Simulation summary

rev-vdW-DF2 predicts that Ir(CO)2 adsorbed on Ir(100) has a shortest adsorbate-surface Ir-Ir bond length of 2.66 Å, an intra-adsorbate Ir–C bond length of 1.89 Å and an intra-adsorbate C–O bond length of 1.15 Å.